Crystal & Symmetry & Method & Remark & Lowest optical phonon frequency at Γ (imaginary shown as negative) [cm^-1] \\
\hline
CaPd4In2 & I4/mcm & PET-OMat-S (machine-learned potential) & - & 46.09 \\
La2Pd6Sn & P-3m1 & PBEsol & - & 75.24 \\
CaCdI$_4$ & C2/m & PET-OMAD-S+D3(BJ) (machine-learned potential) & - & 36.18 \\
TiPdNiAu & I$\bar{4}$m2 & EAM (force field) & - & 118.6 \\
MgScHfFe & P4mm & PBEsol & - & 95.08 \\
NbNi$_4$P$_2$ & P4$_2$/mnm & PBEsol & - & 126.8 \\
Y$_6$AuSe$_5$ & C2/m & PBEsol & - & 75.05 \\
SrMgAgSn2 & I-4m2 & PBEsol & - & 38.74 \\
Ba$_2$PoMnO$_6$ & Fm$\bar{3}$m & PBEsol & not the ground state & 80.97 \\
Ti3Ir2NiIn2Al & Amm2 & PET-OMat-S (machine-learned potential) & - & 86.40 \\
Ti2WAl & P4/mmm & PET-MAD-S 1.6 (machine-learned potential) & - & 176.7 \\
Hf3RhS6 & R-3 & PBEsol & - & 100.3 \\
MnSeF & P3m1 & rVV10 & - & 133.6 \\
SrSnS$_2$ & Pmn2$_1$ & SevenNet-l3i5 (machine-learned potential) & - & 36.98 \\
HfTaVC$_2$ & R3m & PBEsol & - & 84.99 \\
SrSc$_4$Ni$_5$ & P4/mmm & PBEsol & - & 48.65 \\
Mg$_2$ScSn$_3$ & Cmmm & LDA & - & 77.52 \\
Ba$_2$Zn$_2$PAsO & Cm & SevenNet-l3i5 (machine-learned potential) & - & 49.50 \\
Sr$_4$IrPd & C2/c & PET-MAD-S 1.6 (machine-learned potential) & - & -28.53 \\
Mg$_6$Pd$_2$Zn & P$\bar{3}$m1 & PET-OMAD-S (machine-learned potential) & - & 47.53 \\
SrRhCoAs$_2$ & I$\bar{4}$m2 & PET-OMat-S (machine-learned potential) & - & 98.14 \\
FeCo$_2$Pt & I$\bar{4}$m2 & PBEsol & - & 144.6 \\
Y$_2$AgSe & Cmcm & PBEsol & - & 43.77 \\
Ni7GaP2 & I4/mmm & PBEsol & - & 119.2 \\
PtCu$_6$ & R$\bar{3}$m & PBEsol & - & 91.65 \\
SrCaPdGa & Amm2 & PBEsol & - & 80.26 \\
CsPbCl2Br & P4/mbm & MACE-MPA-0 (machine-learned potential) & - & 17.09 \\
LaNbPO & P4/nmm & SevenNet-l3i5 (machine-learned potential) & - & 51.08 \\
Y2Pt6P & R-3m & PBEsol & - & 59.28 \\
Y$_6$In$_3$O$_2$ & I4/mmm & PBEsol & - & 47.45 \\
TiPt$_2$Al$_4$ & R$\bar{3}$m & PBEsol & - & 78.92 \\
Zr$_4$PdAu & P4/mmm & PBEsol & - & 60.94 \\